K3Sr2UO6 (C2/m) by r2SCAN+U => electron DOS effective mass 6.5 m_0, effective conduction band density of states (300 K) 4.2e+20 cm⁻³, splitting between the lowest CB and the next like-spin CB 0.05 eV, exchange splitting between the conduction band minima of the two spin channels 0.22 eV, m*_DOS,h 22 m_0, valence band effective density of states Nv at 300 K 2.7e+21 cm⁻³
K4AuICl2 (P2/m) by r2SCAN+rVV10 => electron DOS effective mass 0.82 m_0, effective conduction band density of states (300 K) 1.9e+19 cm⁻³, energy distance from the lowest conduction band to the next 0.87 eV, valence-band hole effective mass 2.0 m_0, m*_DOS,h 3.4 m_0, valence band effective density of states Nv at 300 K 1.5e+20 cm⁻³
C13H14BrNO2S2 (P-1) by r2SCAN+rVV10 => electron DOS effective mass 3.2 m_0, effective conduction band density of states (300 K) 1.4e+20 cm⁻³, energy distance from the lowest conduction band to the next 0.28 eV, valence-band hole effective mass 13 m_0, m*_DOS,h 12 m_0, valence band effective density of states Nv at 300 K 1e+21 cm⁻³
La3Ti3O8Se2 (P21/m) by r2SCAN+U => electron DOS effective mass 2.8 m_0, effective conduction band density of states (300 K) 1.2e+20 cm⁻³, splitting between the lowest CB and the next like-spin CB 0.01 eV, valence-band hole effective mass 31 m_0, m*_DOS,h 9.4 m_0, valence band effective density of states Nv at 300 K 7.2e+20 cm⁻³